First-principles data

Si(100)-(2×1), with one F on each dimer atom, C atom (in C4F5; bonded to 2 F and C; C-F 1.31 Å, C-C 1.33 Å) of reacted hexafluorobutadiene (split into C4F5 (on Si) and F (on Si)), coverage 0.85 per nm² by PBEsol ΔSCF on r2SCAN+rVV10 geometries (remark: its lab check passed, but had no case like this; other products may be lower) => binding energy E_b of the carbon 1s level with respect to the vacuum level of the surface without adsorbates (calibrated to one measured line) 294.73 eV